Compound  Space group  System  Theory  Remark  Result
Cu6PtGa  P4/mmm  -1% biaxial strain in the (110) plane  DFT (PBE)  -  N(E) within ~0.2 eV of EF 0.355 states/eV per atom; energy relative to the unstrained structure 1.892 meV per atom; average of the two in-plane principal stresses (tension taken as positive) -2.196 GPa
Hf1 N1  P6₃mc  -  DFT (PBEsol)  -  N(E) within ~0.2 eV of EF 0.675 states/eV per atom; Fermi-surface average of vF 4.238 10⁵ m/s
FeB-type YPt  Pnma  +1.2% uniaxial strain along [001]  DFT (PBE)  -  N(E) within ~0.2 eV of EF 0.613 states/eV per atom
Hf2 Se6 Ti1  -  2D sheet, in-plane uniaxial ε = -1%, ⊥ shortest lattice translation  DFT (PBE)  doubtful  N(E) within ~0.2 eV of EF 0.126 states/eV per atom
Pt1 Si1  P6₃/mmc  -  DFT (PBE)  -  N(E) within ~0.2 eV of EF 0.372 states/eV per atom; Fermi-surface average of vF 8.535 10⁵ m/s; G_VRH 54.11 GPa; Young's modulus (Voigt–Reuss–Hill average) 147.6 GPa; relative energy E_rel (reference: Pnma structure) 93.44 meV per atom; Hill-averaged Poisson ratio 0.364
Ga2 La1  P6/mmm  -  MS2  -  N(E) within ~0.2 eV of EF 0.516 states/eV per atom; Fermi-surface average of vF 4.930 10⁵ m/s
rock-salt NbC  -  with the lattice vectors of NbN  SCAN  -  N(E) within ~0.2 eV of EF 0.341 states/eV per atom; Fermi-surface average of vF 8.651 10⁵ m/s
Nb1 Se1 Te1  -  2D sheet  r2SCAN+rVV10  -  N(E) within ~0.2 eV of EF 0.930 states/eV per atom
Mo1 Rh6 W1  P6̄m2  -  AM05  -  N(E) within ~0.2 eV of EF 0.804 states/eV per atom
Ba2 O6 Ru1 Ti1  P4/mmm  -1.5% (001) biaxial strain  DFT (PBE)  -  N(E) within ~0.2 eV of EF 0.398 states/eV per atom
fluorite-type CoSi₂  -  +1% [111] uniaxial strain, lateral dimensions fixed  DFT (PBEsol)  -  N(E) within ~0.2 eV of EF 0.341 states/eV per atom; Fermi-surface average of vF 7.530 10⁵ m/s; energy relative to the unstrained structure 1.286 meV per atom; uniaxial tensile stress (negative in compression) 3.230 GPa
LaPdGa2  Cmmm  -3% uniaxial strain along [001], other dimensions held  PBE+rVV10L  -  N(E) within ~0.2 eV of EF 0.643 states/eV per atom
Ti₂InC MAX phase  -  -1.5% (112̄0) biaxial strain  DFT (PBEsol)  -  N(E) within ~0.2 eV of EF 0.305 states/eV per atom; energy relative to the unstrained structure 6.891 meV per atom; average of the two in-plane principal stresses (tension taken as positive) -5.003 GPa
half-Heusler YbNiSb  -  +2.4% (001) biaxial strain  DFT (PBEsol)  doubtful  N(E) within ~0.2 eV of EF 1.011 states/eV per atom; Fermi-surface average of vF 3.047 10⁵ m/s
Mo4 Nb1 Ti1  P2/m  at 6 GPa  DFT (PBEsol)  -  N(E) within ~0.2 eV of EF 0.724 states/eV per atom
La3Si2  P4/mbm  -0.8% biaxial strain in the (001) plane  SCAN  -  N(E) within ~0.2 eV of EF 0.987 states/eV per atom